DFT results

Compound; Space group; Functional; Remark; Result
LaScNi2Ga2; P-3m1, #164; r2SCAN; -; resistivity ρ at 300 K 77 μΩ·cm
Sr2HfAlO6; Fm-3m, #225; PET-OMAD-S (machine-learned potential); without LO-TO splitting; top zone-centre optical mode 794 cm-1